When Sr7PbBi2O2 (I4/mmm, No. 139) (non-spin-polarized) is calculated with r2SCAN, the computed Eg^dir is 0.50 eV.
We ran HSE06 on LaBN2 (P-1, No. 2) and found that its computed Eg^dir is 3.42 eV.